α-Al2O3 in R-3c, Pt on Al's site, charge +2, spin 1/2, about C1 symmetry, nucleus: Al with 6 O at 1.84 to 1.97 Å, 3.35 Å from the atom with the most spin by DD-PBE0 on HSE06 geometries -> quadrupole coupling constant CQ(²⁷Al) -2.07 MHz, local spin population from Voronoi analysis -0.003 electrons
AlN, Be–H defect pair (Be_Al–H_i), charge -1, spin 1/2, about Cs symmetry, nucleus: Al with 4 N at 1.87 to 1.90 Å, 4.0 Å from the atom with the most spin by DD-PBE0 on HSE06 geometries (remark: this charge is never the stable one) -> quadrupole coupling constant CQ(²⁷Al) 2.05 MHz, local spin population from Voronoi analysis 0.010 electrons